First-principles data

* Ru(tmm)(CO)3 adsorbed on Ru(10-15), tmm: trimethylenemethane: detailed balance with unit sticking on rev-vdW-DF2 (remark: this method missed its lab check on binding energies) log₁₀ of the desorption rate coefficient in s⁻¹ at 200 °C -32.4, log₁₀ of the desorption rate coefficient in s⁻¹ at 300 °C -23.5, log₁₀ of the desorption rate coefficient in s⁻¹ at 400 °C -17.3